* ordered In0.8Al0.2P0.2Sb0.8 in No. 8, cadmium atom occupying an indium lattice site (site 2 of 4), 1 in 12: GAM (remark: doubtful) substitutional energy 0.35 eV
* ordered In0.625Al0.375Sb in No. 38, germanium atom occupying an antimony lattice site (site 4 of 6), 1 in 16: DFT-HSE06 (remark: doubtful: it includes the strain energy of another functional's geometry) substitutional energy 1.16 eV
* Al2LaY in No. 225, zinc atom occupying an aluminum lattice site, 1 in 16: r2SCAN+rVV10 substitutional energy 0.08 eV
* As2BGa2Sb in No. 8, carbon atom occupying a boron lattice site, 1 in 5: GAM substitutional energy 2.47 eV
* Ti4SnBiN2 in P-6m2, Sb substituting for Bi, 1 in 4: DFT-PBEsol substitutional energy -0.67 eV
* Ag3In3Ni4 in No. 164, gallium atom occupying an indium lattice site (11-fold site), 1 in 9: DFT-HSE06 substitutional energy 0.02 eV
* ordered ZnSe0.75Te0.25 in No. 25, bismuth atom occupying a tellurium lattice site, 1 in 4: r2SCAN+D3(BJ) substitutional energy 1.74 eV
* wurtzite-stannite Cu2MgS4Si, tungsten atom occupying a copper lattice site, 1 in 8: optB86b-vdW (remark: doubtful: it includes the strain energy of another functional's geometry) substitutional energy 4.85 eV
* BaSb2SnZn in No. 9, selenium atom occupying an antimony lattice site (8-fold site), 1 in 12: DFT-PBEsol substitutional energy -0.63 eV
* AsGa6P5 in No. 157, silicon atom occupying a phosphorus lattice site (site 2 of 2), 1 in 15: DFT-PBEsol (remark: doubtful) substitutional energy 1.64 eV
* Mg8SiSn3 in Pm-3m, In substituting for Sn, 1 in 6: DFT-r2SCAN substitutional energy 0.72 eV
* AgAlO8Se2 in No. 12, germanium atom occupying an aluminum lattice site, 1 in 4: r2SCAN+rVV10 (remark: doubtful: it includes the strain energy of another functional's geometry) substitutional energy 5.99 eV